DFT results

We ran GGA-PBEsol on a thin (100)-oriented layer of Rh2AgSn2 intermetallic (about 11 Å thick, orientation given in the ordered crystal's axes, with cobalt in place of the outermost rhodium) and found that its net magnetization is 0.16 μ_B/atom. We ran HSE03 on the (11-20) face of sodium lithium copper fluoride NaLiCuF6 [P312, No. 149] (film thickness 5.0 Å) and found that its net magnetization is 0.11 μ_B/atom. We ran r2SCAN+D3(BJ)-ATM on VNbO4 [C2/m] and found that its net magnetization is 0.33 μ_B/atom. When the (001) face of manganese aluminum silicide MnAlSi [P4/nmm, No. 129] (film thickness 11.4 Å) is calculated with MS-B86bl, the net magnetization is 0.67 μ_B/atom. We ran r²SCAN on the (110) face of WFePt2 intermetallic [P4/mmm, No. 123] (film thickness 5.8 Å) and found that its net magnetization is 0.82 μ_B/atom. We ran r²SCAN on a thin (101)-oriented layer of Zr2TiZn3 intermetallic (~12 Å slab cut parallel to {310} of the cubic parent structure, with Mg occupying the outermost Zn sites) (remark: doubtful: the cells may be in different spin or electronic states, so their differences needn't come from the stated change) and found that its net magnetization is 0.25 μ_B/atom. When Mn3Co5Ni2 intermetallic [P4/mmm, No. 123] is calculated with PBEsol+SOC (remark: not the ground state), the net magnetization is 0.97 μ_B/atom. When Ni2H [P-3m1] is calculated with MVS, the net magnetization is 0.35 μ_B/atom. When Mg2MnI6 [P-31m] is calculated with GGA-PBEsol, the net magnetization is 0.56 μ_B/atom. When MnPt3O8 [R-3m] is calculated with r²SCAN (remark: not the ground state), the net magnetization is 0.25 μ_B/atom. When the (110) face of Ti3Co5Al2 intermetallic [P4/mmm, No. 123] (film thickness 8.2 Å) is calculated with r2SCAN+rVV10 (remark: doubtful), the net magnetization is 0.22 μ_B/atom. We ran LDA on Fe5Al2 intermetallic [R-3m, No. 166] and found that its net magnetization is 1.41 μ_B/atom.